monoclinic hafnium dioxide (space group P21/c, #14), complex of a substitutional magnesium impurity at the hafnium site and a substitutional yttrium impurity at the hafnium site, charge 0, spin 1/2, about C1 symmetry, nucleus: Mg with 6 O at 1.98 to 2.30 Å, part of the defect, 2.3 Å from the atom with the most spin by r2SCAN on HSE06 geometries (remark: the sign means little, as η is near 1) → magnesium-25 quadrupole coupling constant eQV_zz/h -4.67 MHz
reaction AlH2(iPr-amd)* → AlH(iPr-amd)* + H* on Al-terminated NiAl(100), iPr-amd: N,N'-diisopropylacetamidinate by RPBE//rev-vdW-DF2 (remark: the barrier may be far too high, as the path may not begin at the reactant's lowest pose) → E_TS − E_IS, with the adsorbed reactant as initial state 0.47 eV, E_TS relative to the gas-phase reactant -0.36 eV